Simulation summary

With vdW-DF-cx, we obtain for C13H12Cl2N2OZn in P-1, #2 (remark: doubtful) a hole effective mass (harmonic mean over directions) of 7.492 m0.